Simulation summary

| formula | symmetry | method | result |
|---|---|---|---|
| TiVNb2N2 | No. 44 | r2SCAN | crystal density 6.749 g/cm³; average distance from each atom to its closest neighbor 2.045 Å; unit cell dimension a 4.116 Å; cell length b 4.331 Å; cell parameter along the c axis 8.631 Å; average of the 3 shortest interatomic distances from the Nb site 2.098 Å |
| InB4NSb4 | No. 160 | r2SCAN | crystal density 6.142 g/cm³; average distance from each atom to its closest neighbor 2.116 Å; unit cell dimension a 3.687 Å; cell parameter along the c axis 45.42 Å; avg. 1NN shell distance (Sb site) 2.274 Å |
| KTlS5 | No. 8 | r2SCAN | crystal density 3.419 g/cm³; average distance from each atom to its closest neighbor 2.361 Å; unit cell dimension a 10.61 Å; cell length b 8.720 Å; cell parameter along the c axis 4.387 Å; conventional unit cell angle β 104.9 ° |
| Ag2ThBr6 | P-31m | r2SCAN+D3(BJ) | crystal density 5.590 g/cm³; average distance from each atom to its closest neighbor 2.861 Å; unit cell dimension a 6.991 Å; cell parameter along the c axis 6.507 Å; average of the 6 shortest interatomic distances from the Ag site 2.878 Å |